DFT results

| crystal | system | functional | remark | result |
|---|---|---|---|---|
| cleavage of the PbO–F bond in gas-phase PbOF | - | ωB97M-V//ωB97X-D3(BJ) | not checked against measurements; unsure, as CCSD(T) disagrees | bond dissociation energy at 0 K 2.95 eV |
| gaseous Mo(MeCp)(NO)⁻ | quartet, anion of: (methylcyclopentadienyl)(nitrosyl)molybdenum | ωB97M-V//ωB97X-D3(BJ) | the doublet is spin-contaminated, so the true gap may differ much | doublet-state electronic energy with respect to the quartet state 0.41 eV |
| hydroxylated monoclinic HfO₂(1̄11) with 2.3 terminal and 2.3 bridging OH per nm², after adsorption of 6.1 HF per nm² | reaction HF(g) → HF(surface, split or whole), lateral cell area of 1.31 nm² | RPBE//r2SCAN+rVV10 | not checked against measurements; a rebuilt layer, which a real surface needn't reach | avg. reaction energy, zero to current coverage -1.11 eV; average reaction energy from 4.6 per nm² to this coverage -0.77 eV |
| reaction Ru(C2H5)Cp(CO)2* → Ru(C2H5)(CO)2* + (Cp)* on Ru(0001) precovered with 7.5 H per nm² | simulation cell of 1.59 nm² in the surface plane | harmonic transition-state theory on rev-vdW-DF2 | this method missed its lab check on clean surfaces' barriers; DFT didn't follow the whole path; may be too fast, as any rise to the separated fragments isn't counted | log10 of the rate constant of the forward reaction in s⁻¹ at 200 °C 7.6; log10 of the rate constant of the forward reaction in s⁻¹ at 300 °C 8.6; log10 of the rate constant of the forward reaction in s⁻¹ at 400 °C 9.2; log10(sr) at 300 °C, with sr the reactive sticking coefficient without blocking by the layer 0.0 |